Formula	Space group	System	Method	Remark	Result
half-Heusler YbPtSb	-	-	DFT (r2SCAN)	-	volume 23.7 Å³ per atom
Y2MnGa3	P63/mmc, #194	-	DFT (PBEsol)	-	volume 18.3 Å³ per atom
hafnium(IV) sulfide (HfS2)	-	hafnium-site titanium (TiHf) in a sheet, 11.1% Ti-doped	hybrid DFT (HSE06)	-	ionization energy 6.99 eV
Hf4CuP(101) surface	P4/mcc, #124	d_slab = 6.0 Å	BEEF-vdW	doubtful: it includes the strain energy of another functional's geometry	surface energy 1.95 J/m²